Calculated properties

| Compound | Space group | experimental value | Functional | Result |
|---|---|---|---|---|
| cubic PaC (protactinium carbide) | Fm-3m | - | r2SCAN | theoretical density 12.27 g/cm^3; energy above the convex hull of competing phases -52 meV/atom; cohesive energy per atom 7.57 eV per atom; density of states at the Fermi energy 0.77 per eV per atom |
| monoclinic La2Si2O7 (lanthanum pyrosilicate) | P21/c | La2Si2O7 (monoclinic, P21/c): density = 4.85 g/cm³ | r2SCAN | theoretical density 4.64 g/cm^3; energy above the convex hull of competing phases 57 meV/atom; cohesive energy per atom 6.79 eV per atom |
| MoPt2-type Pt2V | - | - | r2SCAN | theoretical density 16.78 g/cm^3; energy above the convex hull of competing phases -40 meV/atom; density of states at the Fermi energy 0.54 per eV per atom |
| monoclinic TaTe6Zr2 | C2/m | - | r2SCAN | theoretical density 6.71 g/cm^3; energy above the convex hull of competing phases 29 meV/atom; cohesive energy per atom 4.48 eV per atom; density of states at the Fermi energy 0.40 per eV per atom |